Simulation summary

amorphous InGaZnO4 (cooled at 270 K/ps), In atom (bonded to 6 O; 3.90 Å from the defect) at interstitial H (charge +1; as a hydroxyl; nearest metals Ga at 2.3 Å, Ga at 2.5 Å, In at 3.2 Å, Ga at 3.4 Å and In at 3.5 Å) by r2SCAN meta-GGA (remark: such values missed their lab check, which had only other elements; a learned potential made the glass; includes a lasting rearrangement of the glass) -> quadrupole coupling C_Q of ¹¹⁵In 135 MHz, field-gradient asymmetry η 0.29